DFT results

## reduced-density amorphous InGaZnO4 (ρ = 5.53 g cm⁻³), In atom (with a share of the trapped electrons; neighbours O at 2.08, 2.27 and 2.52 Å; nearest metal Ga at 2.68 Å; 3.38 Å from the defect) at an O vacancy holding one H (charge -1; as H on metal; the missing O was bonded to 2 In, 1 Ga and 1 Zn; nearest metals Zn at 1.9 Å, Ga at 2.0 Å, In at 2.6 Å, In at 2.8 Å and Ga at 3.2 Å)
r²SCAN results
remark: not checked against measurements; a learned potential made the glass; metals trap two of the electrons, and in HSE06 such forms are almost never as stable as charge +1; without the cell's charged background, about 0.2 eV higher per unit of positive charge; with the core hole its sign may differ
initial-state In 1s core-level binding energy shift relative to the In average in the defect-free film: 0.22 eV
initial-state chemical shift of the In 1s XPS binding energy from the same atom's defect-free value: 0.17 eV

## amorphous In-Ga oxide (In:Ga = 1:1), In atom (bonded to 6 O; 3.91 Å from the defect) at an O vacancy holding one H (charge +1; as H on metal; the missing O was bonded to 1 In and 3 Ga; nearest metals Ga at 1.8 Å, In at 2.0 Å, Ga at 2.5 Å, Ga at 2.7 Å and Ga at 3.0 Å)
r²SCAN results
remark: not checked against measurements; a learned potential made the glass; without the cell's charged background, about 0.2 eV higher per unit of positive charge; with the core hole its sign may differ
initial-state In 1s core-level binding energy shift relative to the In average in the defect-free film: 0.40 eV
initial-state chemical shift of the In 1s XPS binding energy from the same atom's defect-free value: 0.09 eV

## amorphous In2O3 (a-In2O3), In atom (bonded to 4 O and 1 H; to 5 O without the defect; 2.03 Å from the defect) at interstitial H (charge -1; as H on metal; nearest metals In at 2.0 Å, In at 2.0 Å, In at 2.6 Å, In at 2.8 Å and In at 3.4 Å)
r²SCAN results
remark: not checked against measurements; a learned potential made the glass; usually not the lowest form at this charge; without the cell's charged background, about 0.2 eV higher per unit of positive charge; with the core hole its sign may differ
initial-state In 1s core-level binding energy shift relative to the In average in the defect-free film: 0.64 eV
initial-state chemical shift of the In 1s XPS binding energy from the same atom's defect-free value: 0.25 eV

## a-InGaZnO (In:Ga:Zn = 4:2:3), In atom (bonded to 5 O; to 6 O without the defect; 2.22 Å from the defect) at an O vacancy (charge 0; the missing O was bonded to 3 In; nearest metals In at 1.6 Å, In at 2.0 Å, In at 2.2 Å, Ga at 3.0 Å and Zn at 3.2 Å)
r²SCAN results
remark: not checked against measurements; a learned potential made the glass; with the core hole its sign may differ
initial-state In 1s core-level binding energy shift relative to the In average in the defect-free film: 0.54 eV
initial-state chemical shift of the In 1s XPS binding energy from the same atom's defect-free value: 0.64 eV

## a-InGaZnO (In:Ga:Zn = 2:1:3), In atom (bonded to 5 O; 2.61 Å from the defect) at an O vacancy holding two H (charge +2; as one H on metal and a hydroxyl; the missing O was bonded to 1 In and 3 Zn; nearest metals Zn at 1.7 Å, Zn at 2.2 Å, Zn at 2.2 Å, In at 2.5 Å and Zn at 3.0 Å)
r²SCAN results
remark: not checked against measurements; a learned potential made the glass; without the cell's charged background, about 0.2 eV higher per unit of positive charge; with the core hole its sign may differ
initial-state In 1s core-level binding energy shift relative to the In average in the defect-free film: 0.11 eV
initial-state chemical shift of the In 1s XPS binding energy from the same atom's defect-free value: 0.80 eV

## amorphous indium-zinc oxide (2:1 In:Zn), In atom (bonded to 6 O; 3.16 Å from the defect) at interstitial H (charge +1; as a hydroxyl; nearest metals In at 2.6 Å, Zn at 2.6 Å, In at 2.7 Å, In at 3.1 Å and In at 3.2 Å)
r²SCAN results
remark: not checked against measurements; a learned potential made the glass; includes a lasting rearrangement of the glass; without the cell's charged background, about 0.2 eV higher per unit of positive charge; with the core hole its sign may differ
initial-state In 1s core-level binding energy shift relative to the In average in the defect-free film: 0.13 eV
initial-state chemical shift of the In 1s XPS binding energy from the same atom's defect-free value: 0.26 eV

## amorphous indium-gallium oxide (3:1 In:Ga), In atom (bonded to 6 O; 2.96 Å from the defect) at interstitial H (charge +1; as a hydroxyl; nearest metals Ga at 2.3 Å, In at 2.6 Å, In at 2.8 Å, In at 3.0 Å and In at 3.0 Å)
r²SCAN results
remark: not checked against measurements; a learned potential made the glass; without the cell's charged background, about 0.2 eV higher per unit of positive charge; with the core hole its sign may differ
initial-state In 1s core-level binding energy shift relative to the In average in the defect-free film: -0.56 eV
initial-state chemical shift of the In 1s XPS binding energy from the same atom's defect-free value: 0.23 eV

## a-InGaZnO (In:Ga:Zn = 1:2:1), In atom (bonded to 5 O; 3.50 Å from the defect) at an O vacancy holding one H (charge -1; as H on metal; the missing O was bonded to 3 In and 1 Ga; nearest metals Ga at 2.3 Å, In at 2.3 Å, In at 2.4 Å, In at 2.5 Å and Zn at 3.1 Å)
r²SCAN results
remark: not checked against measurements; a learned potential made the glass; it may ionize in a larger cell; metals trap two of the electrons, and in HSE06 such forms are almost never as stable as charge +1; includes a lasting rearrangement of the glass; without the cell's charged background, about 0.2 eV higher per unit of positive charge; with the core hole its sign may differ
initial-state In 1s core-level binding energy shift relative to the In average in the defect-free film: -0.18 eV
initial-state chemical shift of the In 1s XPS binding energy from the same atom's defect-free value: -0.12 eV